When a sheet of Zr2SSe3 (space group Pmn21) (2 layers) is calculated with HSEsol, the calculated band gap Eg is 1.09 eV.
When the ZnGeO3 ilmenite(10-11) surface (d_slab = 4.1 Å) is calculated with r2SCAN+D3(BJ), the calculated band gap Eg is 2.90 eV.
We ran HSE06 on the Rh3Sn(10-10) surface (space group P6_3/mmc, No. 194) (d_slab = 9.6 Å) and found that its calculated band gap Eg is 0.00 eV.
When the (10-10) surface of MgAu2AgAl2 (space group P-3m1) (7.8 Å film) is calculated with N12, the calculated band gap Eg is 0.00 eV.
When RbNbAsO5Cl (space group P4/nmm, No. 129) is calculated with MS0, the calculated band gap Eg is 3.91 eV.
We ran MS-B86bl on the (110) surface of Ca3Mg4Sc (space group P4/mmm) (8.0 Å film) and found that its calculated band gap Eg is 0.00 eV.
We ran HISS on the FePdSb4(010) surface (space group P2_1/c, No. 14) (d_slab = 12.7 Å) and found that its calculated band gap Eg is 0.00 eV.
We ran HISS on the Mg3Ga(11-20) surface (space group P-6m2, No. 187) (d_slab = 7.9 Å) and found that its calculated band gap Eg is 0.00 eV.
When the (11-20) surface of TiZnGa (space group P-6m2) (12.5 Å film) is calculated with r2SCAN+SOC, the calculated band gap Eg is 0.00 eV.
When SrZnCl4 (space group I4_1/a, No. 88) is calculated with HSE06, the calculated band gap Eg is 5.92 eV.
We ran HISS on the Mn3Ga4(10-11) surface (space group R-3m, No. 166) (d_slab = 3.5 Å) and found that its calculated band gap Eg is 0.00 eV.
When Sr3LaIn4 (space group P4/mmm, No. 123) is calculated with HSE06, the calculated band gap Eg is 0.00 eV.